Simulation summary

Task: estimate the rev-vdW-DF2 result for HCHO adsorbed on the W(110) surface.
Answer: ΔZPE_ads 0.04 eV, adsorbate net charge from Bader charge analysis -1.03 e, adsorbate-induced work function change, one adsorbate per 1.14 nm² -0.25 eV and highest adsorbate normal-mode frequency (harmonic approximation) 2956 cm⁻¹